Simulation summary

With r²SCAN, we obtain for an O atom (neighbours Ga at 1.85 Å (which has 4 O), In at 2.08 Å (3 O), In at 2.26 Å (6 O); 3.91 Å from the defect) at an O vacancy holding one H (charge -1; as H on metal; the missing O was bonded to 1 In and 3 Zn; nearest metals Zn at 1.7 Å, Zn at 1.9 Å, Zn at 2.6 Å, In at 3.1 Å and Ga at 3.3 Å) in amorphous InGaZnO4 (remark: not checked against measurements; a learned potential made the glass; metals trap two of the electrons, and in HSE06 such forms are almost never as stable as charge +1; without the cell's charged background, about 0.2 eV higher per unit of positive charge; with the core hole its sign may differ) an initial-state O 1s core-level binding energy shift relative to the O average in the defect-free film of -0.68 eV and an initial-state contribution to the O 1s binding energy shift, referenced to the same atom with no defect present of -0.79 eV.
Calculations on an O atom (bonded to 2 In and 2 Zn; 2.74 Å from the defect) at an O vacancy holding one H (charge -1; as H on metal; the missing O was bonded to 2 In and 1 Zn; nearest metals In at 1.6 Å, In at 1.8 Å, Zn at 2.3 Å, In at 3.2 Å and In at 3.3 Å) in amorphous In-Zn mixed oxide with a molar In-to-Zn ratio of 1:1 with r²SCAN (remark: not checked against measurements; a learned potential made the glass; the structure isn't a minimum in HSE06; it may ionize in a larger cell; metals trap two of the electrons, and in HSE06 such forms are almost never as stable as charge +1; without the cell's charged background, about 0.2 eV higher per unit of positive charge; with the core hole its sign may differ) yield an initial-state O 1s core-level binding energy shift relative to the O average in the defect-free film of 0.08 eV and an initial-state contribution to the O 1s binding energy shift, referenced to the same atom with no defect present of 0.14 eV.